First-principles data

HSE06 run on AlLaTe2 [Pm], uniaxial ε_[001] = -3.6%, ε⊥ = 0 finished: average nearest-neighbor distance = 2.829 angstrom, shortest Al nearest-neighbour distance = 2.638 angstrom, maximum first-shell Al–neighbour separation r_max = 2.820 angstrom
PBEsol run on InTi4MgN2 [P-6m2] finished: atomic volume = 14 Å³/atom